| formula | space group | case | method | remark | result |
|---|---|---|---|---|---|
| triclinic LiC<sub>5</sub>H<sub>3</sub>O<sub>2</sub>N<sub>4</sub>·2H<sub>2</sub>O | P1, no. 1 | - | r2SCAN+rVV10 shifted to the HSE06 gap | - | onset of direct absorption at 1 per μm 4.46 eV; calculated onset above band gap 0.17 eV; onset of direct absorption at 10 per μm 4.49 eV; direct absorption at 589 nm 0.00 per μm; efficiency of an ideal solar cell 0.5 μm thick by direct absorption 0.0 % |
| cubic Nb<sub>6</sub>MnRh | Pm-3, no. 200 | - | r²SCAN | - | energy of formation -0.17 eV per atom |
| KNa2VF6 | P21/c | - | r2SCAN+U shifted to the HSE06 gap | - | onset of direct absorption at 1 per μm 7.40 eV; calculated onset above band gap 3.72 eV; onset of direct absorption at 10 per μm 7.61 eV; direct absorption at 589 nm 0.00 per μm; efficiency of an ideal solar cell 0.5 μm thick by direct absorption 0.1 % |
| trigonal TlCr<sub>2</sub>Br<sub>6</sub> | P-31m, no. 162 | - | r2SCAN+U+rVV10 | - | band centre from the Fermi level (filled shells, Br 4p) -3.63 eV |
| rhombohedral Nb<sub>2</sub>Ru<sub>3</sub>In<sub>2</sub> | R-3m, no. 166 | - | r²SCAN | - | wavelength (dip in reflectance) 570 nm; reflectance (dip in reflectance) 49 % |
| Ca3NiAu | C2/m | - | r²SCAN | - | mean Bader basin volume (Ca) 18.4 Å³; mean Bader basin volume (Ni) 31.6 Å³; mean Bader basin volume (Au) 45.3 Å³ |
| Rb2BaPt2(CN)8 | P4/mmm | - | r²SCAN | - | quadrupole coupling size (N) 3.73 MHz; highest NQR line (N) 2.81 MHz |
| VNiRh2 | R-3m | - | r²SCAN | - | energy of formation -0.34 eV per atom |
| tetragonal Ca<sub>2</sub>SnAs<sub>2</sub> | P4/mbm, no. 127 | - | r2SCAN+rVV10 | - | mean Bader charge (Ca) 1.40 e; mean Bader charge (Sn) 0.06 e; mean Bader charge (As) -1.43 e |
| hexagonal KCe<sub>2</sub>N<sub>3</sub> | P6<sub>3</sub>/mmc, no. 194 | - | r²SCAN | - | electron mass (in the ab plane) 11 m_e; electron mass (along c) 12 m_e |
| Y2Ir | Pnma | 193Ir Mössbauer spectrum | r²SCAN | - | isomer shift against Ir metal (Ir) 2.37 mm/s |
| monoclinic La<sub>3</sub>RhPd | P2<sub>1</sub>/c, no. 14 | - | r²SCAN | - | electrons per atom (filled shells, Pd 4d) 9.2; band centre from the Fermi level (filled shells, Pd 4d) -3.57 eV |
| tetragonal SrIr<sub>2</sub>GaGe | P4/nmm, no. 129 | - | r²SCAN | - | states at Fermi level with spin-orbit coupling 0.37 per eV per atom |
| orthorhombic Y<sub>4</sub>Mg<sub>2</sub>C | Cmmm, no. 65 | - | r²SCAN | metallic, and in good metals electrons carry most of the heat | bulk over shear modulus 1.35; longitudinal sound speed 5.40 km/s; transverse sound speed 3.30 km/s; mean sound speed 3.64 km/s; Debye temperature 367 K; minimum lattice thermal conductivity 0.76 W/(m K) |
| monoclinic Cs<sub>3</sub>Pu(PO<sub>4</sub>)<sub>2</sub> | C2/m, no. 12 | - | r2SCAN+U | - | volume 18.5 Å³ per atom |
| orthorhombic MgRhAuZn | Pmmm, no. 47 | - | r²SCAN | - | colour CIELAB (L*) 76; colour CIELAB (a*) 1; colour CIELAB (b*) 4; colour CIELAB (C*) 4 |
| tetragonal MnRhSnO<sub>6</sub> | P4<sub>2</sub>nm, no. 102 | - | r2SCAN+U | - | calculated band gap 0.21 eV |
| monoclinic Ca<sub>2</sub>ZrWO<sub>6</sub> | P2<sub>1</sub>/c, no. 14 | - | HSE06 | - | calculated band gap 1.38 eV |
| hexagonal HoCuPb | P6<sub>3</sub>mc, no. 186 | - | r²SCAN | - | mean Bader charge (Ho) 1.53 e; mean Bader charge (Cu) -0.53 e; mean Bader charge (Pb) -1.01 e |
| trigonal Nb<sub>10</sub>Si<sub>6</sub>B | P-31m, no. 162 | - | r²SCAN | - | energy of formation -0.75 eV per atom |
| tetragonal Ag<sub>3</sub>CuCl<sub>4</sub> | I-42m, no. 121 | - | r2SCAN+rVV10 shifted to the HSE06 gap | - | refractive index at long wavelengths 2.08; electronic permittivity 4.31; refractive index at 589 nm 2.19; birefringence at long wavelengths 0.182; birefringence at 589 nm 0.143; onset of direct absorption at 1 per μm 2.40 eV |
| orthorhombic K<sub>4</sub>TlF<sub>5</sub> | Immm, no. 71 | - | r2SCAN shifted to the HSE06 gap | - | refractive index at long wavelengths 1.56; electronic permittivity 2.43; refractive index at 589 nm 1.58; birefringence at long wavelengths 0.021; birefringence at 589 nm 0.029; Abbe number 33 |
| BaSc2Sb2O | P4/mmm | - | r2SCAN+rVV10 | - | unscreened plasma energy of free electrons 1.89 eV; least unscreened plasma energy over polarisations 1.47 eV; lowest plasmon 12.03 eV; sunlight absorbed by an opaque piece 64 %; daylight through a 10 nm film 42 %; width of hyperbolic range 0.00 eV |
| cubic LaMg<sub>16</sub>Al<sub>12</sub> | I-43m, no. 217 | - | r²SCAN | - | energy of formation -0.07 eV per atom |